With HSE06, we obtain for CuAlSe2 (space group P42/m) a computed band gap of 3.62 eV. As measured, CuAlSe2 (chalcopyrite, I-42d) has a band gap of 2.7 eV (direct). Calculations on V3Ge2Sn (space group P3m1) with HSE06 (remark: doubtful) yield a computed band gap of 0.00 eV. With vdW-DF3-opt1, we obtain for Cs2AuAs (space group Cmcm, orthorhombic) (under biaxial strain of +1.5% in the (001) plane, other dimensions fixed) a computed band gap of 0.88 eV. Calculations on Ga2Al3PSb4 (space group R3m) with HSE06 yield a computed band gap of 0.67 eV. With PBE0+SOC, we obtain for InCdGaF6 (space group P312, trigonal) (under biaxial strain of +3.6% in the (0001) plane, other dimensions fixed) a computed band gap of 4.64 eV. Calculations on ordered In0.4Al0.6P0.4Sb0.6 (space group R3m, rhombohedral) (at 1 GPa) with CAM-B3LYP yield a computed band gap of 2.97 eV. Calculations on SrCdCu2As2 (space group P-3m1, trigonal) with PBEsol yield a computed band gap of 0.00 eV. Calculations on AlB2P3 (space group P3m1, trigonal) (at 12 GPa) with LDA yield a computed band gap of 0.00 eV.